Computed values

Tl2Hg2NiCl8 (space group P-1) / r2SCAN+U+rVV10 shifted to the HSE06 gap / refractive index at 589 nm for light polarized at 54° to a: 1.98 / principal refractive index at 589 nm (axis inclined 21° to c): 2.00 / refractive index at 589 nm for light polarized at 42° to a: 2.19
GaCo3 (space group P63/mmc, no. 194) / r2SCAN meta-GGA / average volume per atom: 11 Å³/atom